Simulation summary

| Crystal | Symmetry | Case | Method | Remark | Result |
|---|---|---|---|---|---|
| Ba1 La2 Se3 | P-3m1, No. 164 | sheared by +3.6% between the [11-20] and [0001] axes | PET-MAD-S 1.6 (machine-learned potential) | - | lowest ω_opt(Γ) (< 0 if imaginary) 65.31 cm^-1 |
| As1 S3 Zn1 | C2/m, No. 12 | under biaxial strain of +0.5% in the (001) plane | HSE06+D3 | - | lowest ω_opt(Γ) (< 0 if imaginary) 54.25 cm^-1 |
| Au4 Ga1 Mg4 Sn3 | P-43m, No. 215 | - | MACE-MPA-0 (machine-learned potential) | - | lowest ω_opt(Γ) (< 0 if imaginary) 58.25 cm^-1 |
| cubic antiperovskite Ca3GeO | Pm-3m | - | BLYP | doubtful | lowest ω_opt(Γ) (< 0 if imaginary) 84.28 cm^-1 |
| Be1 Cl4 Cu2 | I-42m, No. 121 | - | PET-OMat-S (machine-learned potential) | - | lowest ω_opt(Γ) (< 0 if imaginary) 52.98 cm^-1 |
| Al2 As3 Ga4 N3 | P-4m2, No. 115 | - | PET-OMat-S (machine-learned potential) | - | lowest ω_opt(Γ) (< 0 if imaginary) 56.27 cm^-1 |
| F1 Se1 Zn1 | C2, No. 5 | under biaxial strain of +0.8% in the (001) plane | PBEsol | - | lowest ω_opt(Γ) (< 0 if imaginary) 45.92 cm^-1 |
| In2 N4 Sc1 Y1 | Pm, No. 6 | at the lattice parameters of YIn2GaN4 | PBEsol | - | lowest ω_opt(Γ) (< 0 if imaginary) 76.87 cm^-1 |
| Bi1 Ga2 Sb1 | I-42d, No. 122 | at the lattice parameters of Al2SbBi | r2SCAN | - | lowest ω_opt(Γ) (< 0 if imaginary) 45.14 cm^-1 |
| LaLuO3 | Pnma | - | PBEsol | - | lowest ω_opt(Γ) (< 0 if imaginary) 71.52 cm^-1; average electronic part of the relative permittivity 4.779; zero-frequency electronic refractive index (directional average) 2.186 |
| Br6 Pb2 V1 | C2/m, No. 12 | - | rVV10 | - | lowest ω_opt(Γ) (< 0 if imaginary) 34.13 cm^-1 |
| Mg2La2Sb2N | I4/mmm | - | PBEsol | - | lowest ω_opt(Γ) (< 0 if imaginary) 71.05 cm^-1; ρph(300 K) in the ab plane 19.64 μΩ-cm; phonon contribution to the c-axis resistivity at 300 K 47.61 μΩ-cm; electron-phonon interaction constant lambda 0.221; mean free path le of conduction electrons at 300 K 10.26 nm |
| Cd6 Se5 Te1 | P3m1, No. 156 | - | PBEsol | - | lowest ω_opt(Γ) (< 0 if imaginary) 19.53 cm^-1; κl,avg (300 K) 4.280 W m-1 K-1; in-plane (⊥ c) lattice thermal conductivity at 300 K 4.456 W m-1 K-1; isotopically pure lattice thermal conductivity κ_pure at 300 K, averaged over x, y and z 4.354 W m-1 K-1 |
| NaS3 | Imm2 | - | PBEsol | - | lowest ω_opt(Γ) (< 0 if imaginary) 95.16 cm^-1 |
| Au1 Pd3 W2 | Pmm2, No. 25 | ε_[001] = +2.4%, uniaxial | EAM (force field) | - | lowest ω_opt(Γ) (< 0 if imaginary) 27.97 cm^-1 |
| Al4 C4 Si1 | P63mc, No. 186 | ε_[11-20] = +1.5%, uniaxial | PBEsol | - | lowest ω_opt(Γ) (< 0 if imaginary) 80.38 cm^-1; average electronic part of the relative permittivity 7.984; zero-frequency electronic refractive index (directional average) 2.825 |
| TiRhCu4 | F-43m | - | PBEsol | - | lowest ω_opt(Γ) (< 0 if imaginary) 91.33 cm^-1; electron-phonon interaction constant lambda 0.305; mean free path le of conduction electrons at 300 K 4.315 nm |
| Y2ScInN4 | P4/mmm | -0.5% biaxial strain in the (001) plane | BEEF-vdW | - | lowest ω_opt(Γ) (< 0 if imaginary) -185.1 cm^-1 |
| Cu2InAlSSe3 | P1 | - | PBEsol | - | lowest ω_opt(Γ) (< 0 if imaginary) 59.73 cm^-1 |
| Ba2 Ge1 Se4 | Ama2, No. 40 | - | r2SCAN | - | lowest ω_opt(Γ) (< 0 if imaginary) 31.34 cm^-1; average electronic part of the relative permittivity 5.255; zero-frequency electronic refractive index (directional average) 2.292 |
| Cu2SnTe3 | Imm2 | +3% biaxial strain in the (010) plane | PBEsol | - | lowest ω_opt(Γ) (< 0 if imaginary) 47.30 cm^-1 |
| ordered Hf0.75Zr0.25O2 | P2/m, No. 10 | - | r2SCAN | - | lowest ω_opt(Γ) (< 0 if imaginary) 79.99 cm^-1; κl,avg (300 K) 17.37 W m-1 K-1; isotopically pure lattice thermal conductivity κ_pure at 300 K, averaged over x, y and z 17.50 W m-1 K-1 |
| At1 Br3 | Cmc21, No. 36 | at the lattice parameters of AtCl3 | rev-vdW-DF2 | - | lowest ω_opt(Γ) (< 0 if imaginary) 22.92 cm^-1 |
| Ta2CN | P3m1 | -2% biaxial strain in the (0001) plane | PBEsol | - | lowest ω_opt(Γ) (< 0 if imaginary) 71.21 cm^-1 |